B31 nickel monosilicide by DFT-r2SCAN -> ρ$_{calc}$ 6.06 g/cm^3, formation energy with respect to competing phases -28 meV per atom, cohesive energy 5.14 eV atom⁻¹, density of states at the Fermi energy 0.25 per eV per atom; vs measured: density = 5.86 g/cm³ (B31 (MnP type))
rubidium ditungstate (Rb$_{2}$W$_{2}$O$_{7}$) (C2/c) by DFT-HSE06 -> computed bandgap energy 6.08 eV